(100) Ni₅RhTi₆ surface (#12), 6.4-Å-thick slab
functional: DFT-r2SCAN
remark: doubtful: it includes the strain energy of another functional's geometry
surface energy: 2.1 J/m²

(110) NiScSn surface (#216), 10.8-Å-thick slab
functional: PET-OMat-S (machine-learned potential)
surface energy: 1.1 J/m²

Ga₃Ge₂O₁₄Pb₃Sb (#150), copper at the lead position, 1/6 substitution
functional: r²SCAN+rVV10
substitutional energy: 2.7 eV

K₅P₂Rb (#156), germanium at the phosphorus position (next to 8 K and 3 Rb), 1/6 substitution
functional: r²SCANh
cell spin magnetic moment: 1 Bohr magnetons
largest local magnetic moment (spin contribution): 0.276 Bohr magnetons

Co3N (P6322), Si substituting for Co, 1 in 18
functional: DFT-PBEsol
DOS within ~0.4 eV of EF: 1.138 states/eV per atom
spin polarization ratio near the Fermi energy: -37.84 %
cell spin magnetic moment: 11.47 Bohr magnetons
largest local magnetic moment (spin contribution): 0.919 Bohr magnetons

Li3CuCl4 (R3m), (11-20) surface, 5.7 Å film
functional: r²SCAN+D3(BJ)
ionization energy: 5.3 eV

Pb₄S₃Te (#38), neutral missing lead atom (site 1 of 3), 32-atom cell, chemical potentials of the pure elements
functional: DFT-PBEsol
formation energy E_f: 2.1 eV

SrPtH4 (Immm), (001) surface, 14.0 Å film
functional: HSEsol
calculated energy band gap: 2.6 eV

CaLaInGa (F-43m), (110) surface, 8.0 Å film
functional: DFT-r2SCAN
surface energy: 0.8 J/m²

(110) InNiY₂ surface (#123), 4.8-Å-thick slab
functional: MGGAC
work function: 3.2 eV

ScZn₂ (#189), tungsten at the scandium position, 1/9 substitution
functional: r²SCAN+SOC
substitutional energy: 2.7 eV

Rh₃W (#194), zinc at the rhodium position, 1/18 substitution
functional: DFT-PBEsol
DOS within ~0.4 eV of EF: 0.669 states/eV per atom